Formula, Symmetry, Case, Theory, Remark, Formation energy [eV atom⁻¹]
ZrTa₂Si₆, "C222, orthorhombic", -, MS2, doubtful: it includes the strain energy of another functional's geometry, -0.38
InSb₃Se₃Te₃, "Cm, monoclinic", "isolated sheet, 1 ML", LDA, doubtful: it includes the strain energy of another functional's geometry, -0.15
ScAlPb₄Nb₂O₁₂, "Amm2, orthorhombic", -, TPSS, doubtful: it includes the strain energy of another functional's geometry, -2.24
MgZnGeO4, Imma, -, PBEsol, -, -1.97
GST124, "R3m, rhombohedral", "isolated sheet, 1 ML", PET-MAD-S 1.6 (machine-learned potential), doubtful: it includes the strain energy of another functional's geometry, -0.09
Ce₄IrRuFe₂Si₄, "I-42m, tetragonal", -, SevenNet-l3i5 (machine-learned potential), -, -0.71
ScAlN₂, "Pmmn, orthorhombic", -, PBE, doubtful: it includes the strain energy of another functional's geometry, -1.46
PdNiAg₂, "Pmmm, orthorhombic", -, PBE, -, 0.13
Mg₅ZnSi₂O₁₀, "C2/m, monoclinic", -, PBE, -, -2.60
Hf₂SnSiO₈, "Pmm2, orthorhombic", -, vdW-DF-cx, -, -2.59
BaSnO₂, "P2₁/c, monoclinic", -, PBEsol, -, -2.08
In4Ga2Al2Sb5As3, Pm, -, PBE, doubtful: it includes the strain energy of another functional's geometry, -0.15